{"formula": "gaseous SeH(NCO)", "case": "name: hydrido(isocyanato)selenium", "xc": "binary-encounter-Bethe (BEB) theory on Hartree-Fock orbitals with an ωB97M-V threshold", "remark": "not checked against measurements", "σ_max (total electron-impact ionization) [Å²]": 8.14, "incident electron energy at maximum ionization cross section [eV]": 78}
{"formula": "dinickel silicide (Ni2Si)", "sg": "#62", "case": "suspended 0.57 nm diameter [010]-oriented nanowire, 9 atoms per unit cell, composition Ni6Si3", "xc": "r2SCAN", "remark": "not checked against measurements", "per-atom excess energy E_exc vs. bulk (0 K) [eV per atom]": 1.123, "effective surface energy γ_eff at 0 K (excess energy per nominal area) [J m⁻²]": 2.42}
{"formula": "the transition state of the gas-phase reaction Si(CH3)3(NHSi(CH3)3) + SiF(OH)(OSiH3)2 → Si(CH3)3(OSiF(OSiH3)2) + Si(CH3)3(NH2)", "case": "singlet path; second reactant: a molecular model of a silanol beside a fluoride; surface modeled: silica", "xc": "ωB97X-D3(BJ)", "magnitude of the imaginary wavenumber [cm^-1]": 147, "total Hirshfeld charge of the reactant 1 fragment [e]": 0.38}
{"formula": "V_O filled by two H in amorphous In-Ga-Zn-O, In:Ga:Zn = 1:1:4", "case": "site mean, EF set to the CBM, μ values = ½E(O2) and ½E(H2)", "xc": "DD-PBE0", "remark": "a learned potential made the glass; not checked against measurements", "E_form, charge state +2 [eV]": 3.60, "E_form, charge state 0 [eV]": 3.65}
{"formula": "gamma-Ni3Mo", "case": "r²SCAN geometry, a < c < b setting", "xc": "PBEsol", "G/A (ballistic) across (111) [×10¹⁵ S/m²]": 0.695}
{"formula": "gaseous AsH2(SiMe3)", "case": "name: (trimethylsilyl)arsine", "xc": "binary-encounter-Bethe (BEB) theory on Hartree-Fock orbitals with an ωB97M-V threshold", "remark": "not checked against measurements", "σ_max (total electron-impact ionization) [Å²]": 16.8, "incident electron energy at maximum ionization cross section [eV]": 66}
{"formula": "amorphous 5:1:3 indium-gallium-zinc oxide", "case": "O atom (bonded to 3 In and 1 Zn; 2.72 Å from the defect) at an O vacancy holding two H (charge +2; as one H on metal and a hydroxyl; the missing O was bonded to 3 In and 1 Zn; nearest metals In at 2.0 Å, In at 2.5 Å, In at 2.6 Å, Zn at 2.6 Å and In at 3.6 Å)", "xc": "r2SCAN", "remark": "such values missed their lab check; a learned potential made the glass", "¹⁷O quadrupolar coupling constant C_Q [MHz]": 2.95, "electric-field-gradient (EFG) asymmetry η": 0.07}
{"formula": "rutile modification of TiO2", "case": "50% of the full epitaxial strain for an IrO2 substrate applied to a (001) film, P42/mnm symmetry, ideal rutile axes ordered a ≤ b", "xc": "PBEsol", "remark": "the same calculation in PBEsol on the r2SCAN+rVV10 structure missed its lab check", "ε∞ along a": 7.49, "ion-clamped dielectric constant along b": 7.49, "ε∞ along c": 8.76}
{"formula": "layered hexagonal phase of ZnO with a beryllium cation fraction of 50%, constrained to stay flat", "case": "0 GPa, Zn24Be24O48 quasirandom supercell, single configuration", "xc": "PBEsol", "remark": "not checked against measurements", "ΔE vs. wurtzite (B4) [meV per formula unit]": 219.9}
{"formula": "amorphous InGaZnO4 quenched at 3 K/ps", "case": "O atom (bonded to 2 In, 1 Ga and 1 Zn; 3.91 Å from the defect) at interstitial H (charge -1; as H on metal; nearest metals Zn at 1.6 Å, Ga at 2.0 Å, Zn at 2.2 Å, Zn at 2.8 Å and Ga at 2.9 Å)", "xc": "HSE06 on r2SCAN geometries", "remark": "such values missed their lab check; a learned potential made the glass; usually not the lowest form at this charge", "¹⁷O quadrupolar coupling constant C_Q [MHz]": 2.99}
{"formula": "ferroelectric orthorhombic zirconium oxide", "case": "Mg(i) defect", "xc": "r2SCAN", "remark": "this charge state isn't settled", "minimum Mg–O interatomic distance in charge state -2 [angstrom]": 1.92}
{"formula": "amorphous WO3 surface bearing 4.1 OH groups per square nanometer, a model of the native oxide on W metal", "case": "reaction Ru(cymene)(chd) → Ru(cymene)* + chd (Ru(cymene)(chd) = (1,3-cyclohexadiene)(p-cymene)ruthenium), surface cell area 1.46 nm², p = 10 Pa", "xc": "transition-state theory on optB88-vdW//r2SCAN+rVV10", "remark": "r2SCAN+rVV10 missed its lab check on sticking probabilities; a lower path may exist; an electron probably moves on adsorption; an upper limit; from a constrained structure, not a true saddle; one patch of a glass that a learned potential made; the adsorbed molecule is an ion; with estimated vibrations", "log10 of the net turnover frequency in s⁻¹ at 150 °C, neglecting competing reactions": -7.2, "log10 of the net turnover frequency in s⁻¹ at 250 °C, neglecting competing reactions": -4.8, "log10 of the net turnover frequency in s⁻¹ at 350 °C, neglecting competing reactions": -4.2, "log10 of the net turnover frequency in s⁻¹ at 450 °C, neglecting competing reactions": -3.7}
{"formula": "the gas-phase ion-pair formation e⁻ + InMe2(SiMe3) → InMe2⁻ + SiMe3⁺ + e⁻", "xc": "PBE0-D3(BJ)//ωB97X-D3(BJ)", "remark": "not checked against measurements", "thermodynamic energy threshold E_thr at 0 K [eV]": 7.63}
{"formula": "Al(CH3)3 adsorbed on Al/Ni-terminated NiAl(110) precovered with 1.2 iPr-amd per nm²", "case": "1.64 nm² cell, iPr-amd: N,N'-diisopropylacetamidinate", "xc": "RPBE//rev-vdW-DF2", "remark": "the same calculation in rev-vdW-DF2 missed its lab check on clean surfaces; the clean surface's cell may differ in width", "change in adsorption energy relative to the clean surface (positive = weaker binding) [eV]": 1.17}
{"formula": "SiO2 on Si0.75Ge0.25(001) strained to Si", "case": "O atom (bonded to 2 Si at 1.65 to 1.66 Å with an angle of 149°; 4.1 Å from the defect's centre; 0.2 Å into the Si0.75Ge0.25 from the interface) at interstitial H (charge -1; 0.5 Å into the Si0.75Ge0.25 from the interface) in a stack", "xc": "PBEsol ΔSCF on HSE06 geometries", "remark": "atoms' shifts narrowly missed their lab check; one small model of the interface; the alloy is an ordered stand-in", "O 1s CLS vs. the same atom with the defect absent [eV]": -0.28, "initial-state component of the O 1s CLS vs. the same atom in the defect-free cell [eV]": -0.30, "final-state relaxation contribution to the O 1s BE shift vs. the same atom with no defect [eV]": 0.02}
{"formula": "the aqueous oxidation of the Ge-Si bond of GeH(SiH3)F-SiH3 (a cluster model of SiGe) by peracetic acid", "case": "3 further explicit waters, etchant at 1 mol/L, multistep oxidation", "xc": "r2SCAN-D4/SMD//B3LYP-D4", "remark": "this method missed its lab check; the change with temperature is unreliable; ωB97M-V's barriers for Ge and SiGe are far above those from measured etch rates", "log10 k (Eyring, per bond, k in s⁻¹, 80 °C, 1 M etchant)": 2.5}